Calculated properties

optB88-vdW predicts that the point defect Zr_Sc in Ge2 S5 Sc2 [P-3m1] (1 in 8) (remark: doubtful: the moment doesn't fit the electron count, so bands are partly filled on this k-mesh) has a calculated widest gap in the density of states around EF of 0.953 eV and a calculated HOMO-LUMO gap of 0.000 eV.

r2SCAN+D4 gives the neutral point defect V_As (next to 3 Ga and 1 In) in As3 Ga2 In4 P3 [Cm] (36-atom cell, from the pure elements) (remark: doubtful: it includes the strain energy of another functional's geometry) a formation energy E_f of 3.2 eV.

optB88-vdW gives In substituting for W in NbWS2Te2 [P-6m2] (1 in 4) an electronic density of states near the Fermi level (within about 0.4 eV) of 0.700 states/eV per atom.

r2SCAN predicts that an anti-CdCl2-type cesium oxide(11-20) slab [R-3m] (6.2 Å film) has an ionization potential of 2.3 eV.

rev-vdW-DF2 predicts that the neutral point defect V_Te (next to 3 Sb) in Ge2 Sb1 Sc1 Te5 [P3m1] (36-atom cell) has a mean radial displacement of the defect's first coordination shell (positive outward) of -0.171 angstrom and a displacement d_max of the most displaced host atom of 0.178 angstrom.

PBEsol gives Sc3Al2N5 [Immm] (remark: doubtful) an average electron effective mass of 0.35 mₑ.

TPSS gives Hf1 Ti1 Y1 Zr1 [Cm] an electronic density of states near the Fermi level (within about 0.4 eV) of 1.200 states/eV per atom.

HSE06 gives an ordered Mg0.5Zn0.5O(11-20) slab [P3m1] (9.9 Å film) an EA of 3.3 eV.